{"compound": "Zn2GaTaN4", "space_group": "I-42m", "method": "r2SCAN", "formation energy from the elements [eV/atom]": -0.66}
{"compound": "Tc3SnAs6", "space_group": "Cmce", "method": "r2SCAN+rVV10", "formation energy from the elements [eV/atom]": -0.29}
{"compound": "Nb3AsI6", "space_group": "P-6", "method": "r2SCAN+rVV10", "formation energy from the elements [eV/atom]": -0.66}
{"compound": "Zn2PI", "space_group": "I-42d", "method": "r2SCAN+rVV10", "formation energy from the elements [eV/atom]": -0.43}
{"compound": "Ba2PtIrN2", "space_group": "P42/mmc", "method": "r2SCAN", "formation energy from the elements [eV/atom]": -0.75}
{"compound": "TaNbSn", "space_group": "I4mm", "method": "r2SCAN", "formation energy from the elements [eV/atom]": -0.11}
{"compound": "CsLiHf2S5", "space_group": "Cmcm", "method": "r2SCAN+rVV10", "formation energy from the elements [eV/atom]": -1.76}
{"compound": "LiLaTi2O6", "space_group": "Cmmm", "method": "r2SCAN", "formation energy from the elements [eV/atom]": -3.32}
{"compound": "InPS4", "space_group": "I-4", "method": "HSE06+D3", "formation energy from the elements [eV/atom]": -0.47}
{"compound": "Zr4PdAl", "space_group": "I422", "method": "PBE", "formation energy from the elements [eV/atom]": -0.40}
{"compound": "ScMoN2", "space_group": "P63/mmc", "method": "r2SCAN", "formation energy from the elements [eV/atom]": -1.13}
{"compound": "K2CdGe2F12", "space_group": "R3m", "method": "r2SCAN", "formation energy from the elements [eV/atom]": -2.79}